Formula & Space group & Method & Result \\
\hline
ordered Rb$_{0.5}$Na$_{0.5}$MgF$_{3}$ & R3 & r²SCAN & decomposition energy (negative if stable) 35 meV per atom \\
ThMn2Ga3 & P6/mmm & r²SCAN & decomposition energy (negative if stable) 46 meV per atom; total DOS at the Fermi energy 0.53 per eV per atom \\
LiW$_{2}$N$_{4}$H$_{3}$ & R3m & vdW-DF3-opt2 & decomposition energy (negative if stable) -4 meV per atom \\
LiCu$_{4}$As & Cmcm & r²SCAN+rVV10 & decomposition energy (negative if stable) 30 meV per atom; total DOS at the Fermi energy 0.34 per eV per atom \\
SbAsP$_{2}$ & Cm & r²SCAN+rVV10 & decomposition energy (negative if stable) 92 meV per atom \\
SrRu$_{2}$B$_{2}$ & I4/mmm & r²SCAN & decomposition energy (negative if stable) -25 meV per atom; total DOS at the Fermi energy 0.42 per eV per atom \\
SrPt$_{3}$B$_{2}$ & P6/mmm & r²SCAN & decomposition energy (negative if stable) 139 meV per atom; total DOS at the Fermi energy 0.27 per eV per atom \\
Ti$_{3}$C$_{2}$N & P6$_{3}$/mmc & r²SCAN & decomposition energy (negative if stable) 68 meV per atom; total DOS at the Fermi energy 0.29 per eV per atom \\
Ac$_{3}$GaN & Pm$\bar{3}$m & r²SCAN+rVV10 & decomposition energy (negative if stable) 23 meV per atom; total DOS at the Fermi energy 0.40 per eV per atom \\
NaCuH3 & I4/mmm & r²SCAN & decomposition energy (negative if stable) 53 meV per atom; total DOS at the Fermi energy 0.11 per eV per atom \\
NaHoIn6 & Fm-3m & r²SCAN & decomposition energy (negative if stable) 18 meV per atom; total DOS at the Fermi energy 0.46 per eV per atom \\
CaMg$_{2}$GaN$_{3}$ & R3m & r²SCAN & decomposition energy (negative if stable) 54 meV per atom \\
LiAu$_{2}$Ga & Fm$\bar{3}$m & r²SCAN & decomposition energy (negative if stable) -7 meV per atom; total DOS at the Fermi energy 0.25 per eV per atom \\
barium zincate & P3$_{1}$21 & r²SCAN & decomposition energy (negative if stable) -11 meV per atom \\
Ge2ICl3 & Cm & r²SCAN+rVV10 & decomposition energy (negative if stable) 44 meV per atom \\
ScBeSiAs & P4/nmm & r²SCAN & decomposition energy (negative if stable) 221 meV per atom; total DOS at the Fermi energy 0.17 per eV per atom \\
Na$_{2}$Nb$_{4}$O$_{11}$ & P1 & r²SCAN & decomposition energy (negative if stable) 30 meV per atom \\
Rb$_{2}$PdPb$_{6}$ & P$\bar{6}$2m & r²SCAN+rVV10 & decomposition energy (negative if stable) 57 meV per atom; total DOS at the Fermi energy 0.54 per eV per atom \\
chalcopyrite BeCN$_{2}$ & - & r²SCAN & decomposition energy (negative if stable) 130 meV per atom \\
H$_{3}$OF & Cc & r²SCAN+rVV10 & decomposition energy (negative if stable) 28 meV per atom \\
Ca$_{2}$CuH$_{6}$ & I4/mmm & r²SCAN & decomposition energy (negative if stable) 18 meV per atom; total DOS at the Fermi energy 0.10 per eV per atom \\
Na4RhH4 & I4/m & r²SCAN+rVV10 & decomposition energy (negative if stable) 50 meV per atom; total DOS at the Fermi energy 0.12 per eV per atom \\
Li$_{3}$PdHF$_{2}$ & R3m & r²SCAN & decomposition energy (negative if stable) 67 meV per atom; total DOS at the Fermi energy 0.09 per eV per atom \\
LiRh4AlGe2 & R-3m & r²SCAN & decomposition energy (negative if stable) 32 meV per atom; total DOS at the Fermi energy 0.27 per eV per atom \\
K$_{3}$BAs$_{2}$ & C2/c & r²SCAN+rVV10 & decomposition energy (negative if stable) 22 meV per atom \\
TiFe6Si & P4/mmm & r²SCAN & decomposition energy (negative if stable) 93 meV per atom; total DOS at the Fermi energy 0.57 per eV per atom \\
BiTaO4 & P2/c & r²SCAN+rVV10 & decomposition energy (negative if stable) 24 meV per atom \\
RbTh$_{2}$PdAs$_{3}$ & P$\bar{6}$m2 & r²SCAN+rVV10 & decomposition energy (negative if stable) 1 meV per atom \\
GePoO$_{4}$ & I4$_{1}$/a & r²SCAN & decomposition energy (negative if stable) 13 meV per atom \\
ZnSbAs & Pna2$_{1}$ & r²SCAN+D4 & decomposition energy (negative if stable) 1 meV per atom \\
Ca$_{2}$(CN$_{2}$)F$_{2}$ & P2$_{1}$/m & HSE & decomposition energy (negative if stable) 37 meV per atom \\
Na$_{2}$(NO$_{3}$)Cl & P2/c & r²SCAN+rVV10 & decomposition energy (negative if stable) 30 meV per atom \\